According to r2SCAN+rVV10, amorphous Ta72Hf18Al10 oxide (remark: a learned potential made the glass) has a mass density ρm of 7.480 g/cc, an elastic modulus (E) of 99.6 GPa, an average number of nearest neighbors per cation of 5.62, an average bond length d_avg of 1.973 Å and an energy of formation ΔEf of -3.14 eV atom⁻¹.
At the a learned potential level, amorphous As39Se24.6Sb20Te16.4 shows a ρ_mass of 5.094 g/cc, a number density n of 32.66 atoms/nm³ and a mean coordination number of 2.741.
According to r2SCAN+rVV10, amorphous Zr0.66Hf0.34ON0.67 (remark: a learned potential made the glass) has a mass density ρm of 7.008 g/cc, an elastic modulus (E) of 144 GPa, an average number of nearest neighbors per cation of 6.04, an average bond length d_avg of 2.152 Å and an energy of formation ΔEf of -2.83 eV atom⁻¹.
At the r2SCAN+rVV10 level, amorphous Se36S33Ge31 (remark: a learned potential made the glass) shows a mass density ρm of 3.421 g/cc, an elastic modulus (E) of 13.8 GPa, a mean coordination number of 2.62, an average bond length d_avg of 2.305 Å and an energy of formation ΔEf of -0.226 eV atom⁻¹.
At the r2SCAN+rVV10 level, amorphous Nb2O5-doped TeO2 (9.3 mol% Nb2O5) (remark: a learned potential made the glass) shows a mass density ρm of 5.416 g/cc, an elastic modulus (E) of 53.2 GPa, an average number of nearest neighbors per cation of 4.39, an average bond length d_avg of 1.974 Å and an energy of formation ΔEf of -1.44 eV atom⁻¹.
According to r²SCAN, amorphous Fe76B16Ta8 (remark: a learned potential made the glass) has a mass density ρm of 8.611 g/cc, a mean coordination number of 12.3, an average bond length d_avg of 2.533 Å and an energy of formation ΔEf of 0.0549 eV atom⁻¹.
At the a learned potential level, amorphous Se77Si12Sb11 shows a ρ_mass of 4.096 g/cc and a number density n of 31.80 atoms/nm³.
At the r2SCAN+rVV10 level, amorphous SiO2-B2O3-BaO (molar ratio 74.4:16.3:9.3) (remark: a learned potential made the glass) shows a mass density ρm of 2.505 g/cc, an elastic modulus (E) of 50.9 GPa, an average number of nearest neighbors per cation of 4.01, an average bond length d_avg of 1.754 Å and an energy of formation ΔEf of -2.90 eV atom⁻¹.
At the r2SCAN+rVV10 level, amorphous In46Zn30Hf18Sn6 oxide (remark: a learned potential made the glass) shows a mass density ρm of 7.037 g/cc, an elastic modulus (E) of 110 GPa, an average number of nearest neighbors per cation of 5.28, an average bond length d_avg of 2.101 Å and an energy of formation ΔEf of -2.14 eV atom⁻¹.
At the r²SCAN level, amorphous Ni56B24Si20 (remark: a learned potential made the glass) shows a mass density ρm of 6.915 g/cc, a mean coordination number of 10.9, an average bond length d_avg of 2.354 Å and an energy of formation ΔEf of -0.236 eV atom⁻¹.
According to r²SCAN, amorphous Fe74B16Cr10 (remark: a learned potential made the glass) has a mass density ρm of 7.304 g/cc, a mean coordination number of 12.4, an average bond length d_avg of 2.508 Å and an energy of formation ΔEf of 0.0981 eV atom⁻¹.
At the r2SCAN+rVV10 level, amorphous HfO2-La2O3-BaO-Al2O3 (molar ratio 73.1:10.3:12.6:4) (remark: a learned potential made the glass) shows a mass density ρm of 7.770 g/cc, an elastic modulus (E) of 107 GPa, an average number of nearest neighbors per cation of 6.34, an average bond length d_avg of 2.260 Å and an energy of formation ΔEf of -3.68 eV atom⁻¹.
At the r2SCAN+rVV10 level, amorphous In66Ga24Sn10 oxide (remark: a learned potential made the glass) shows a mass density ρm of 6.600 g/cc, an elastic modulus (E) of 120 GPa, an average number of nearest neighbors per cation of 5.46, an average bond length d_avg of 2.098 Å and an energy of formation ΔEf of -1.84 eV atom⁻¹.
According to r²SCAN, amorphous Ni48Mo31La16P5 (remark: a learned potential made the glass) has a mass density ρm of 8.331 g/cc, a mean coordination number of 11.4, an average bond length d_avg of 2.788 Å and an energy of formation ΔEf of -0.0540 eV atom⁻¹.
At the r2SCAN+rVV10 level, amorphous HfO2-SiO2-Al2O3 (molar ratio 54:40.2:5.8) (remark: a learned potential made the glass) shows a mass density ρm of 5.998 g/cc, an elastic modulus (E) of 103 GPa, an average number of nearest neighbors per cation of 5.11, an average bond length d_avg of 1.929 Å and an energy of formation ΔEf of -3.34 eV atom⁻¹.
According to r2SCAN+rVV10, amorphous Ge45Te35Se20 (remark: a learned potential made the glass) has a mass density ρm of 5.257 g/cc, an elastic modulus (E) of 28.2 GPa, a mean coordination number of 2.87, an average bond length d_avg of 2.627 Å and an energy of formation ΔEf of -0.0156 eV atom⁻¹.
According to r2SCAN+rVV10, amorphous Ge29Sb5Te59Se7 (remark: a learned potential made the glass) has a mass density ρm of 5.412 g/cc, an elastic modulus (E) of 22.4 GPa, a mean coordination number of 2.65, an average bond length d_avg of 2.676 Å and an energy of formation ΔEf of 0.0246 eV atom⁻¹.
According to r2SCAN+rVV10, amorphous Se89Ge6As5 (remark: a learned potential made the glass) has a mass density ρm of 4.249 g/cc, an elastic modulus (E) of 12.5 GPa, a mean coordination number of 2.17, an average bond length d_avg of 2.375 Å and an energy of formation ΔEf of 0.0255 eV atom⁻¹.
According to r2SCAN+rVV10, amorphous La2O3-Nb2O5 (molar ratio 60:40) (remark: a learned potential made the glass) has a mass density ρm of 5.620 g/cc, an elastic modulus (E) of 72.5 GPa, an average number of nearest neighbors per cation of 6.49, an average bond length d_avg of 2.309 Å and an energy of formation ΔEf of -3.44 eV atom⁻¹.
According to r2SCAN+rVV10, amorphous La2O3-doped ZrO2 (7 mol% La2O3) (remark: a learned potential made the glass) has a mass density ρm of 5.642 g/cc, an elastic modulus (E) of 127 GPa, an average number of nearest neighbors per cation of 6.57, an average bond length d_avg of 2.186 Å and an energy of formation ΔEf of -3.69 eV atom⁻¹.
According to r2SCAN+rVV10, amorphous Se39Ge27Te24As10 (remark: a learned potential made the glass) has a mass density ρm of 4.701 g/cc, an elastic modulus (E) of 18.8 GPa, a mean coordination number of 2.64, an average bond length d_avg of 2.487 Å and an energy of formation ΔEf of -0.0773 eV atom⁻¹.
According to r2SCAN+rVV10, amorphous Hf52Sr39Y9 oxynitride with 7% N (remark: a learned potential made the glass) has a mass density ρm of 7.020 g/cc, an elastic modulus (E) of 100 GPa, an average number of nearest neighbors per cation of 6.11, an average bond length d_avg of 2.309 Å and an energy of formation ΔEf of -3.42 eV atom⁻¹.
At the r²SCAN level, amorphous Fe72P23Si5 (remark: a learned potential made the glass) shows a mass density ρm of 6.876 g/cc, a mean coordination number of 11.9, an average bond length d_avg of 2.545 Å and an energy of formation ΔEf of -0.154 eV atom⁻¹.
At the r2SCAN+rVV10 level, amorphous Al2O3-BaO-HfO2 (22.6 mol% BaO and 16.1 mol% HfO2, balance Al2O3) (remark: a learned potential made the glass) shows a mass density ρm of 4.278 g/cc, an elastic modulus (E) of 119 GPa, an average number of nearest neighbors per cation of 5.08, an average bond length d_avg of 2.069 Å and an energy of formation ΔEf of -3.32 eV atom⁻¹.
According to r2SCAN+rVV10, amorphous La2O3-Al2O3-SrO (molar ratio 44.9:24.6:30.5) (remark: a learned potential made the glass) has a mass density ρm of 5.222 g/cc, an elastic modulus (E) of 77.9 GPa, an average number of nearest neighbors per cation of 5.79, an average bond length d_avg of 2.354 Å and an energy of formation ΔEf of -3.47 eV atom⁻¹.
According to r2SCAN+rVV10, amorphous ZrO2-SiO2-HfO2 (33 mol% SiO2 and 26 mol% HfO2, balance ZrO2) (remark: a learned potential made the glass) has a mass density ρm of 5.309 g/cc, an elastic modulus (E) of 105 GPa, an average number of nearest neighbors per cation of 5.54, an average bond length d_avg of 1.998 Å and an energy of formation ΔEf of -3.41 eV atom⁻¹.
At the r2SCAN+rVV10 level, amorphous MgO-HfO2-Al2O3 (molar ratio 44.1:42.9:13) (remark: a learned potential made the glass) shows a mass density ρm of 6.126 g/cc, an elastic modulus (E) of 138 GPa, an average number of nearest neighbors per cation of 5.31, an average bond length d_avg of 2.014 Å and an energy of formation ΔEf of -3.34 eV atom⁻¹.
At the r2SCAN+rVV10 level, amorphous Ga13Sn11In9Se67 (remark: a learned potential made the glass) shows a mass density ρm of 5.011 g/cc, an elastic modulus (E) of 26.0 GPa, an average bond length d_avg of 2.574 Å and an energy of formation ΔEf of -0.404 eV atom⁻¹.
At the r²SCAN level, amorphous Mo52Ta26Si22 (remark: a learned potential made the glass) shows a mass density ρm of 10.75 g/cc, a mean coordination number of 12.5, an average bond length d_avg of 2.854 Å and an energy of formation ΔEf of -0.0576 eV atom⁻¹.
According to r2SCAN+rVV10, amorphous ZrO2-SiO2-Nb2O5 (molar ratio 63.4:27.3:9.3) (remark: a learned potential made the glass) has a mass density ρm of 4.620 g/cc, an elastic modulus (E) of 107 GPa, an average number of nearest neighbors per cation of 5.74, an average bond length d_avg of 2.018 Å and an energy of formation ΔEf of -3.32 eV atom⁻¹.
According to r2SCAN+rVV10, amorphous Ta2O5-BaO-SrO (molar ratio 44.9:43.5:11.6) (remark: a learned potential made the glass) has a mass density ρm of 6.818 g/cc, an elastic modulus (E) of 62.4 GPa, an average number of nearest neighbors per cation of 6.38, an average bond length d_avg of 2.334 Å and an energy of formation ΔEf of -3.20 eV atom⁻¹.
According to r2SCAN+rVV10, amorphous ZnO-doped TeO2 (19 mol% ZnO) (remark: a learned potential made the glass) has a mass density ρm of 5.542 g/cc, an elastic modulus (E) of 48.0 GPa, an average number of nearest neighbors per cation of 4.07, an average bond length d_avg of 1.964 Å and an energy of formation ΔEf of -1.17 eV atom⁻¹.